Simulation summary

| Crystal | Space group | Case | Functional | Remark | Electron affinity [eV] |
|---|---|---|---|---|---|
| K4ThO4 | C2/m, no. 12 | (010)-oriented surface, 3.7 Å film | DFT-PBEsol | - | 1.27 |
| Hf3PtSe8 | C2/m | sheet, 2 layers | rVV10 | - | 5.10 |
| Ba2TaN3 | C2/c, no. 15 | (001)-oriented surface, 6.6 Å film | DFT-PBEsol | - | 1.73 |
| Ga2BAs3 | I-4m2 | (100) surface, 3.8 Å film | HISS | - | 3.44 |
| InGa4As5 | Cm, no. 8 | (010)-oriented surface, 8.1 Å film | BEEF-vdW | - | 4.08 |
| CaAgAsO4 | I-4, no. 82 | (100)-oriented surface, 13.9 Å film | rMS-RPBEl | - | 3.49 |
| CsNaHgTe2 | I-4m2, no. 119 | (100)-oriented surface, 11.9 Å film | WC | - | 3.33 |
| KTlAu2Te2 | P-3m1, no. 164 | (11-20)-oriented surface, 11.6 Å film | MS0 | - | 3.73 |
| AgCuAl2Te4 | I-42m, no. 121 | (100)-oriented surface, 15.2 Å film | HSEsol | - | 4.40 |
| AsO2 | - | bromine replacing oxygen (Br_{O}) (site 1 of 3) in a sheet, 1 in 16 | DFT-r2SCAN | doubtful | 5.84 |
| FeTeO3F | P2_1/c, no. 14 | (001)-oriented surface, 12.3 Å film | DFT-r2SCAN | not the ground state | 4.88 |
| InCu3O2 | Cmce, no. 64 | (110)-oriented surface, 4.6 Å film | DFT-PBEsol | - | 3.62 |
| 16H polytype of CdI2 | P63mc | sheet, 1 layer | HSE06+D3 | - | 3.54 |
| ZnMoF6 | C2/m, no. 12 | 2D sheet, 2 layers | DFT-HSE06 | - | 5.52 |
| Na2PtSe2 | Cmc2_1, no. 36 | (100)-oriented surface, 7.4 Å film | DFT-HSE06 | - | 3.17 |
| Ta2S3 | P2_1/m, no. 11 | (110)-oriented surface, 11.4 Å film | DFT-r2SCAN | - | 3.38 |
| CaPtH4 | Immm, no. 71 | (100)-oriented surface, 5.8 Å film | DFT (LDA) | - | 3.96 |
| SrCaTi2O6 | I-42m | (100) surface, 10.8 Å film | BEEF-vdW | - | 3.94 |
| Na2ThAs2 | P-3m1, no. 164 | (10-11)-oriented surface, 6.9 Å film | r2SCAN+SOC | - | 2.56 |
| NaH | Fm-3m | (001) surface, 14.3 Å film | DFT-r2SCAN | - | 0.60 |
| InAl2As3 | Pmn21 | (010) surface, 12.4 Å film | DFT-r2SCAN | - | 3.94 |
| Si2GeSn | Ama2 | (100) surface, 8.0 Å film, hydrogen-capped | TPSS | - | 3.56 |
| RbNa5As2 | Immm, no. 71 | (010)-oriented surface, 13.4 Å film | TASK | - | 0.95 |
| BaSiSe3 | C2/m, no. 12 | (001)-oriented surface, 16.0 Å film | DFT-r2SCAN | - | 2.47 |